Calculated properties

revPBE gives ScVMo2 (space group P2/m) (-1.5% biaxial strain in the (010) plane) a DOS within ~0.2 eV of E_F of 1.101 states/eV per atom, an average Fermi velocity of 3.535 10⁵ m/s, an E_strain of 4.430 meV per atom and an average in-plane normal stress (+ tensile, − compressive) of -2.636 GPa. DFT-PBEsol predicts that hexagonal SiC (space group P63/mmc) has a DOS within ~0.2 eV of E_F of 0.114 states/eV per atom and an E − E(P63mc) of 707.9 meV per atom.